Computed values

[PBEsol] Li₂GaF₅ [P4/mmm, #123] (remark: without LO-TO splitting): highest zone-center phonon = 674 cm⁻¹
[r2SCAN] GaAl2BN4 [I-4], at 4 GPa: lowest optical phonon at the zone centre (negative if imaginary) = 292.5 cm⁻¹, mean lattice thermal conductivity at 300 K = 81.86 W/(m K), lattice thermal conductivity across the c axis at 300 K = 85.50 W/(m K), lattice thermal conductivity along the c axis at 300 K = 74.57 W/(m K), mean lattice thermal conductivity at 300 K with a single isotope of each element = 87.47 W/(m K)
[WC] GaBNP [P3m1, #156], (0001) biaxial strain, ε = -3.6%: electron effective mass = 0.24 electron masses
[r2SCAN-L] CrGeF₆ [P1̄, #2], constrained to the CuGeF₆ lattice: magnetic moment = 0.50 μB per atom
[HSE06] Ga3P2As [I-4m2], -3% biaxial strain in the (001) plane: theoretical smallest direct gap = 2.373 eV, energy relative to the unstrained cell = 18.50 meV/atom, mean in-plane stress, positive in tension = -4.501 GPa
[PBEsol] NbWAl [Imma]: lowest optical phonon at the zone centre (negative if imaginary) = 79.21 cm⁻¹
[r2SCAN] VCu₃ [I4/mmm, #139], constrained to the VNi₃ lattice: density of states within about 0.2 eV of the Fermi level = 0.701 states/eV per atom, mean Fermi velocity = 2.392 10⁵ m/s, spin polarisation near the Fermi level = 49.06 %, largest spin moment on one atom = 1.603 μB
[r2SCAN+D3(BJ)-ATM] Al₄TiGeO₁₀ [Amm2, #38]: hole mass (harmonic mean over directions) = 1.308 m_e
[PET-OMAD-S+D3(BJ) (machine-learned potential)] ordered W₀.₅Mo₀.₅Se₂ [Cm, #8], under 4 GPa (remark: without LO-TO splitting): highest zone-center phonon = 353 cm⁻¹
[r2SCAN] W₄Rh [R3̄m, #166], constrained to the Nb₄Rh lattice (remark: doubtful): Drude plasma energy (along c) = 5.228 eV
[LDA] ordered In₀.₂Ga₀.₈N [Imm2, #44] (remark: doubtful: it includes the strain energy of another functional's geometry): formation energy = -0.67 eV per atom
[optB88-vdW] W2AlC [P63/mmc], -2.25% biaxial strain in the (10-10) plane, other dimensions held: density of states within about 0.2 eV of the Fermi level = 0.603 states/eV per atom, energy relative to the unstrained cell = 22.76 meV/atom, mean in-plane stress, positive in tension = -12.98 GPa